First-principles data

HfVSe$_{4}$ (space group P2/m), sheet, 1 layer by PBE+D3(BJ) -> ΔE$_{f}$ -0.8 eV per atom
ordered Zr$_{0.5}$Ti$_{0.5}$Si$_{2}$ (space group F222) by DFT (PBEsol) -> ΔE$_{f}$ -0.6 eV per atom
HfTaNbC$_{3}$ (space group P3m1) by DFT (PBE) (remark: doubtful: it includes the strain energy of another functional's geometry) -> ΔE$_{f}$ -0.8 eV per atom
Hf$_{2}$ZrS$_{3}$Se$_{3}$ (space group Cm) by DFT-LDA (remark: doubtful: it includes the strain energy of another functional's geometry) -> ΔE$_{f}$ -1.5 eV per atom
Mo$_{2}$Co$_{2}$NiSi$_{4}$ (space group P3m1) by PET-OMat-S (machine-learned potential) -> ΔE$_{f}$ -0.2 eV per atom
Ba$_{3}$SrF$_{4}$Cl$_{4}$ (space group I4mm) by PBE+SOC (remark: doubtful: it includes the strain energy of another functional's geometry) -> ΔE$_{f}$ -3.6 eV per atom
Ba4Hf2Zr2S11O (space group I4/mmm) by DFT (PBE) -> ΔE$_{f}$ -1.9 eV per atom
NiPd (space group P-3m1) by SevenNet-0 (machine-learned potential) -> ΔE$_{f}$ 0.1 eV per atom